## In4Se3S [R3m, No. 160], +1% uniaxial deformation along [11-20]
r2SCAN+D3(BJ) results
E(ε) − E(0): 0.544 meV atom⁻¹
tension-positive uniaxial stress: 0.601 GPa